We ran optB86b-vdW on a thin film exposing the (001) face of GeTe2 (about 12 Å thick, with S for the outermost Te) and found that its E_vac − E_CBM is 4.88 eV.
We ran r²SCAN on the point defect Sn_Nb in C15 NbCr2 (1 in 8) and found that its lattice parameter a is 6.914 Å, its mean dopant–neighbour distance over the 16 closest atoms is 2.891 Å and its relative change in mean atomic volume is -0.001 %.
When the (110) surface of NaCaCoH6 (F-43m) (9.8 Å film) is calculated with HSEsol, the calculated direct band gap is 4.157 eV.
When CoAg3Cu4 (R3m) is calculated with SevenNet-l3i5 (machine-learned potential), the elastic constant C44 is 28.57 GPa and the Poisson's ratio (Voigt–Reuss–Hill average) is 0.374.
When a neutral Si vacancy (5-fold site) in La2Pt4CuSi3 (C222) (40-atom cell, from the pure elements) is calculated with r²SCAN (remark: doubtful), the defect formation energy is 2.43 eV.
We ran HSE06 on a neutral Hg vacancy (next to 1 S, 1 Se and 2 Te) in Hg4SSe2Te (P1) (32-atom cell, from the pure elements) (remark: doubtful: it includes the strain energy of another functional's geometry) and found that its defect formation energy is 2.21 eV.
When H substituting for O (next to 3 Co and 1 Zn) in CoZnO2 (Pc) (1 in 16) is calculated with PBEsol, the lattice parameter a is 3.144 Å, the cell parameter along the b axis is 5.534 Å, the lattice parameter c is 5.941 Å, the mean dopant–neighbour distance over the 4 closest atoms is 1.746 Å and the relative change in mean atomic volume is -2.934 %.
When Lu substituting for Sc (12-fold site) in Sc3Zn9Al2 (C2/m) (1 in 6) is calculated with r²SCAN+rVV10+SOC, the D(E) averaged from about 0.4 eV below to about 0.4 eV above EF is 0.401 states/eV per atom.
We ran HSE06 on Rb2PbGe2Se4 (C2/m) and found that its ρ is 5.099 g/cm³, its mean nearest-neighbour distance is 2.784 Å, its lattice parameter a is 17.48 Å, its cell parameter along the b axis is 4.036 Å, its lattice parameter c is 8.751 Å and its lattice parameter β (conventional cell) is 117.7 deg.
When the point defect Zn_Cr in C11b Cr2Al (1 in 18) is calculated with r²SCAN, the substitution energy is 0.49 eV.
We ran CHGNet 0.3.0 (machine-learned potential) on Na2LiMoO3F3 (R3) and found that its elastic constant C44 is 15.56 GPa, its Poisson's ratio (Voigt–Reuss–Hill average) is 0.323, its longitudinal sound velocity vl (polycrystalline) is 4.353 km s⁻¹, its polycrystalline transverse sound velocity is 2.225 km s⁻¹ and its Debye characteristic temperature from elastic data is 315.4 K.
When Y3GaAl3N7 (Cm) is calculated with r²SCAN, the V/N is 13.5 A^3/atom.
We ran PBEsol on the point defect V_Nb[0] (14-fold site) in Nb8Pd (I4/mmm) (27-atom cell) and found that its D(E) averaged from about 0.4 eV below to about 0.4 eV above EF is 0.960 states/eV per atom.
We ran r²SCAN on a freestanding sheet of HfTa2Se6 (C2/m) (1 layer) (remark: doubtful: it includes the strain energy of another functional's geometry) and found that its formation energy from the elements is -1.08 eV/atom.
When the point defect Sb_As (site 4 of 4) in ordered In0.8Ga0.2P0.2As0.8 (Cm) (8.33% Sb) is calculated with r²SCANh+SOC, the calculated largest eigenvalue gap in the neighborhood of the Fermi level is 0.680 eV and the calculated electronic gap between occupied and empty levels is 0.680 eV.
We ran r²SCAN on the (010) face of Ti2HfMoC4 (C2/m) (7.7 Å film) and found that its mean nearest-neighbour distance is 2.088 Å, its slab thickness d between the centres of the outermost atoms is 6.357 Å and its minimum interatomic distance is 2.022 Å.
We ran r²SCAN+D3(BJ)+SOC on the (11-20) face of SrMg2Zn2In2 (R-3m) (9.2 Å film) and found that its D(E) averaged from about 0.2 eV below to about 0.2 eV above EF is 0.423 states/eV per atom.
When the (001) surface of tetragonal YNbO4 (I41/a) (13.6 Å film) is calculated with LDA (remark: doubtful: it includes the strain energy of another functional's geometry), the surface energy σ is 1.14 J/m^2.
We ran HSE06 on the point defect Zr_Ti in Hf5TiN6 (P-6m2) (1 in 4) and found that its D(E) averaged from about 0.4 eV below to about 0.4 eV above EF is 0.186 states/eV per atom.
When HgS (C2) is calculated with r²SCANh, the calculated band gap is 2.03 eV. As measured, HgS (red HgS, P3121) has a band gap of 2.1 eV.
We ran HSE06 on the point defect Ta_Sc in ScNi2Al2 (P4/nmm) (1 in 8) and found that its D(E) averaged from about 0.4 eV below to about 0.4 eV above EF is 0.474 states/eV per atom.
We ran PBEsol on the (100) face of CaMnNiP2 (I-4m2) (5.7 Å film) and found that its net magnetization is 0.30 μB/atom.
When the point defect Mn_Si in K2NiF4-type Ca2SiO4 (1 in 5) is calculated with r²SCAN, the M_tot per cell is 3 Bohr magnetons and the largest on-site spin moment is 2.499 Bohr magnetons.
When the (100) surface of HoSF (P4/nmm) (3.7 Å film) is calculated with PBEsol, the surface energy σ is 0.53 J/m^2.
We ran EAM (force field) on Fe2Pt2Cu5Ni (Pm) and found that its polycrystalline transverse sound velocity is 1.881 km s⁻¹ and its Debye characteristic temperature from elastic data is 274.8 K.
When TiTe2 (P63mc) is calculated with TM (remark: doubtful: it includes the strain energy of another functional's geometry), the formation energy from the elements is -0.75 eV/atom. Measurements on TiTe2 (P-3m1) find a formation enthalpy of -0.736 eV/atom.
We ran r²SCAN+SOC on BaCaIrZn6 (P3m1) and found that its V/N is 19.8 A^3/atom.
We ran GAM on the (101) face of BaNiAuP (P4/nmm) (11.0 Å film) (remark: doubtful: it includes the strain energy of another functional's geometry) and found that its surface energy σ is 0.47 J/m^2.
When the point defect Sc_K[0] in K2ScRuO6 (Fm-3m) (40-atom cell) is calculated with r²SCAN, the D(E) averaged from about 0.4 eV below to about 0.4 eV above EF is 0.459 states/eV per atom.
When ScCu4Al (F-43m) is calculated with r²SCAN+D3(BJ)-ATM, the D(E) averaged from about 0.4 eV below to about 0.4 eV above EF is 0.247 states/eV per atom.
When the (100) face of Li4OBr2 (I4/mmm) (5.8 Å film) is calculated with HSE06, the surface energy σ is 0.39 J/m^2.
When neutral vanadium on the hafnium site (site 2 of 3) in Hf3VC2As2 (P3m1) (32-atom cell) is calculated with r²SCAN, the average outward relaxation of the first-neighbor shell around the defect is -0.046 Å and the displacement d_max of the most displaced host atom is 0.105 Å.